Computed values

| Compound | Space group | System | Functional | Remark | Result |
|---|---|---|---|---|---|
| wurtzite gallium mononitride | P6_3mc | Cd_Ga–Vac_N pair, charge +1, spin 1/2, about Cs symmetry, nucleus: N with 4 Ga at 1.90 to 1.97 Å, 3.65 Å from the atom with the most spin, mean of 2 alike | HSE06 | this charge is never the stable one | ¹⁴N A-tensor eigenvalue of smallest magnitude 2.74 MHz; ¹⁴N principal hyperfine coupling constant (middle by magnitude) 2.78 MHz; largest-magnitude principal value of the ¹⁴N hyperfine tensor 7.60 MHz; core contribution to A_iso(¹⁴N) -1.48 MHz |
| α-cristobalite SiO2(101) surface with a single-silanol density of 4.9 nm⁻² | - | reaction O-Fe(iPr-amd)* + NH3 → O-Fe(NH2)* + HiPr-amd (co-reactant's ligand exchange; following O-H* + Fe(iPr-amd)2 → O-Fe(iPr-amd)* + HiPr-amd; the grafted Fe is bonded to one O and one OH of the surface; iPr-amd = N,N'-diisopropylacetamidinato), 1.63 nm² simulation cell | HSE06-D3(BJ)//r2SCAN+rVV10 | not checked against measurements | pre-reaction adsorption energy, negative when bound -0.92 eV; reaction energy from separated reactants to separated products 1.19 eV; energy of reaction from isolated reactants to isolated products, at the best site identified 0.80 eV; reaction energy from separated reactants to adsorbed products, before desorption -0.27 eV; desorption energy of the gaseous product 1.46 eV |